Simulation summary

PBE run on monoclinic HfO2, +2.4% (001) biaxial strain, out-of-plane dimension fixed finished: calculated energy band gap = 4.12 eV [experimental value: unstrained HfO2 (monoclinic, P21/c): band gap = 5.8 eV]
PBE+SOC run on rhombohedral PbSnSSe in R3m, no. 160, under biaxial strain of +0.8% in the (0001) plane finished: energy difference ΔE with respect to the unstrained lattice = 0.868 meV/atom, average in-plane stress (σ_xx + σ_yy)/2 (tensile > 0) = 0.567 GPa
PBEsol run on rhombohedral HTaO3 in R-3, no. 148 finished: calculated lowest direct band-gap energy E_dir = 3.000 eV
PBE run on cubic Ce2CoZrO6 in Fm-3m, no. 225 finished: cell length a = 7.956 Å, mass density = 6.943 g/cm3, mean nearest-neighbour distance = 2.116 Å
WC run on trigonal HfW4NbC6 in P3m1, no. 156 finished: cell volume per atom = 10.7 Å³/atom
SevenNet-l3i5 (machine-learned potential) run on monoclinic TaWMo2 in P2/m, no. 10, under biaxial strain of -2% in the (001) plane finished: energy difference ΔE with respect to the unstrained lattice = 13.25 meV/atom, average in-plane stress (σ_xx + σ_yy)/2 (tensile > 0) = -6.515 GPa
LDA run on WS2, sheet, strained +3% along both in-plane axes finished: mean nearest-neighbour distance = 2.403 Å, thickness d from the bottommost to the topmost atom = 3.051 Å, shortest W nearest-neighbour distance = 2.403 Å, distance from tungsten to the furthest atom in its first coordination sphere = 2.403 Å
HSE06@PBE run on trigonal PbSn2C3 in P3m1, no. 156, -2% strain applied along the [0001] axis finished: calculated energy band gap = 0.72 eV
LDA (VWN) run on trigonal Ru3Co2 in P-3m1, no. 164 finished: mean density of states in a window of roughly ±0.2 eV centred on E_F = 1.549 states/eV per atom, degree of spin polarisation around E_F = -24.72 %, highest spin moment of any atom = 0.722 Bohr magnetons
SevenNet-l3i5 (machine-learned potential) run on orthorhombic Al4P2AsSb in Pmm2, no. 25, uniaxial [010] strain of +2%, laterally clamped finished: energy difference ΔE with respect to the unstrained lattice = 3.251 meV/atom, stress along the uniaxial loading direction (positive for tension) = 2.170 GPa
LAK run on Pb2ZrSnO6 in Cm finished: m_e* = 0.35 m0
PBEsol run on rhombohedral Ti8C5 in R-3m, no. 166 finished: mean density of states in a window of roughly ±0.4 eV centred on E_F = 0.507 states/eV per atom